mercury gallium protactinium oxide (HgGaPaO5) (C2/c) by r2SCAN → energy above hull 92 meV/atom, cohesive energy 5.33 eV/atom, density 7.16 g/cm³, formation energy with spin-orbit coupling -2.358 eV/atom
CdAl2TeO6 (C2/c) by r2SCAN → energy above hull 78 meV/atom, cohesive energy 4.95 eV/atom, density 5.10 g/cm³, formation energy with spin-orbit coupling -2.189 eV/atom
neptunium(IV) selenite (P2_1/c) by r2SCAN+U → energy above hull 0.0 meV/atom, density 6.12 g/cm³
Pb6B10O21 (P-1) by r2SCAN → energy above hull 1 meV/atom, cohesive energy 5.96 eV/atom, density 6.09 g/cm³, formation energy with spin-orbit coupling -2.163 eV/atom